Simulation summary

Q: What does r2SCAN give for a (100)-oriented surface of C15 Al2Sc (No. 227) (outermost layer 2 Al, subsurface Sc)?
A: The work function is 4.3 eV.

Q: What does r2SCAN give for a (110)-oriented surface of Rh5VMg2B2 (No. 127) (outermost layer half a plane of Rh, subsurface B)?
A: The work function is 4.3 eV.

Task: estimate the r2SCAN result for the (011) surface of Y2ScIrGa3Ge2 (Amm2) (ending in Y over Ge).
Answer: work function 3.1 eV

Task: estimate the r2SCAN result for a (101)-oriented surface of Ni6YSi6 (No. 117) (outermost layer half a plane of Y, subsurface NiSi2).
Answer: work function 4.3 eV

Task: estimate the r2SCAN result for the (021) surface of LuSn2 (Cmcm) (ending in Sn over Sn and Lu).
Answer: work function 4.4 eV

Q: What does r2SCAN give for a (110)-oriented surface of Pd21Ge8 (No. 88) (outermost layer Pd, subsurface Ge)?
A: The work function is 4.5 eV.

Task: estimate the r2SCAN result for a (0001)-oriented surface of SnAg3Ca4 (No. 166) (outermost layer Ca, subsurface Ag, Ca and Sn).
Answer: work function 2.5 eV

Task: estimate the r2SCAN result for a (100)-oriented surface of Cs (No. 229) (outermost layer Cs, subsurface Cs).
Answer: work function 1.9 eV
Experimentally, Cs (Im-3m) has a work function of 1.9 eV (value at 0 K).

Q: What does r2SCAN give for a (111)-oriented surface of MgCu4Sn-type Ni4MgY (outermost layer Ni, subsurface Y)?
A: The work function is 3.6 eV.

Task: estimate the r2SCAN result for a (01-12)-oriented surface of Ru3Hf2Sb2 (No. 160) (outermost layer half a plane of Ru, subsurface 2 Hf).
Answer: work function 3.7 eV

Task: estimate the r2SCAN result for the (021) surface of MnCo6Al5 (Cmmm) (ending in Co over Al, Co, Al, Co and Mn).
Answer: work function 4.3 eV

Q: What does r2SCAN give for a (010)-oriented surface of Pt2Sr2Ge (No. 43) (outermost layer half a plane of Ge, subsurface Sr)?
A: The work function is 2.6 eV.

Task: estimate the r2SCAN result for a (11-21)-oriented surface of hexagonal Ni3N (outermost layer 3 Ni, subsurface N).
Answer: work function 5.0 eV

Task: estimate the r2SCAN result for a (0001)-oriented surface of Ru3LaSi2 (No. 191) (outermost layer half a plane of LaSi2, subsurface 3 Ru).
Answer: work function 3.4 eV

Q: What does r2SCAN+rVV10 give for the (11-20) surface of Zr5Te6 (P-3m1) (ending in Zr2Te4 (out of Zr3Te6) over Zr)?
A: The work function is 4.3 eV.

Task: estimate the r2SCAN result for a (010)-oriented surface of Re4PrSi2 (No. 65) (outermost layer half a plane of Pr, subsurface Si).
Answer: work function 2.1 eV

Task: estimate the r2SCAN result for a (110)-oriented surface of Tl5Tb3 (No. 63) (outermost layer half a plane of Tl, subsurface Tl).
Answer: work function 3.8 eV

Task: estimate the r2SCAN result for a (20-1)-oriented surface of RuZnSr2O6 (No. 12) (outermost layer half a plane of Zn, subsurface SrO2).
Answer: work function 4.5 eV

Task: estimate the r2SCAN result for a (101)-oriented surface of SnMgTb (No. 139) (outermost layer Mg, subsurface Tb).
Answer: work function 3.6 eV

Task: estimate the r2SCAN+rVV10 result for a (001)-oriented surface of Ti2Y2O5Te2 (No. 139) (outermost layer Te, subsurface Y).
Answer: work function 5.7 eV

Q: What does r2SCAN give for the (100) surface of Ce2IrIn8 (P4/mmm) (ending in 5 In over Ce2IrIn3)?
A: The work function is 4.3 eV.

Q: What does r2SCAN give for a (101)-oriented surface of Pt4YCaSi4 (No. 99) (outermost layer Y (out of CaY), subsurface PtSi)?
A: The work function is 3.4 eV.

Task: estimate the r2SCAN+rVV10 result for a (001)-oriented surface of BiNiLa2 (No. 62) (outermost layer La, subsurface Bi).
Answer: work function 2.9 eV

Task: estimate the r2SCAN result for the (031) surface of Ba8Pt5 (Amm2) (ending in Ba over Ba and Pt).
Answer: work function 2.4 eV